* Ti-N scission by H<sub>3</sub>PO<sub>4</sub> at an oxidized Ti nitride surface (aqueous, cluster model TiF<sub>3</sub>-NHTi(OH)<sub>3</sub>), 3 additional explicit water molecules, 1 M etchant, pathway in which the metal first binds the incoming group: r2SCAN-D4/SMD//B3LYP-D4 (remark: this method missed its lab check; no saddle was found, so a constrained structure stands in for it; includes the metal's uptake of water; the metal may hold too few waters; forms with a further bridge, which can be much lower, were left out) Gibbs free energy of TS2 (Ti–N bond cleavage) relative to the separated reactants at 25 °C -75.5 kJ mol⁻¹
* peroxyacetic acid oxidation of the Si-Si bond in Si(OH)<sub>3</sub>-Si(SiH<sub>3</sub>)(GeH<sub>3</sub>)<sub>2</sub>, a cluster model of SiGe, in water, 3 more waters included explicitly, 1 mol dm⁻³ etchant, oxidation proceeds stepwise: PBE0-D3(BJ)/SMD//B3LYP-D4 (remark: this method missed its lab check; in ωB97M-V/SMD it lies below a neighboring minimum, so is no barrier from that side) Gibbs energy ΔG of transition state 2 (transfer of hydrogen) relative to the infinitely separated reactants at 25 °C 50.5 kJ mol⁻¹